MgIrAsO6 (P-31c) by r2SCAN+SOC => magnetocrystalline anisotropy energy -2.8 meV per magnetic atom
Al4 Ca1 V2 (No. 139) by r2SCAN+SOC => magnetocrystalline anisotropy energy -0.048 meV per magnetic atom
LiMnPO4 (Cmcm) by r2SCAN+SOC => magnetocrystalline anisotropy energy 0.020 meV per magnetic atom
Bi2 V1 Zr6 (No. 189) by r2SCAN+SOC => magnetocrystalline anisotropy energy -0.18 meV per magnetic atom